Simulation summary

Q: What does rev-vdW-DF2 give for Tl₂PtAs₂S₆ (No. 147)?
A: The theoretical density is 5.99 g/cm^3 and the decomposition energy (negative if stable) is 18 meV atom⁻¹.

Task: estimate the r2SCAN+rVV10 result for RbAuBr₃Cl (No. 5).
Answer: theoretical density 4.95 g/cm^3 and cohesive energy 2.68 eV/atom
When RbAuBr3Cl (phase not stated) is measured, the density is 4.7 g/cm³ (pycnometry).

Q: What does r2SCAN+rVV10 give for Tl₂PbGeTe₄ (No. 121)?
A: The theoretical density is 7.52 g/cm^3, the decomposition energy (negative if stable) is 30 meV atom⁻¹ and the cohesive energy is 3.01 eV/atom.

Task: estimate the r2SCAN+rVV10 result for Nb5S2 (I4/mmm) (no spin).
Answer: theoretical density 7.32 g/cm^3, cohesive energy 6.39 eV/atom and electronic DOS g(EF) 0.68 per eV per atom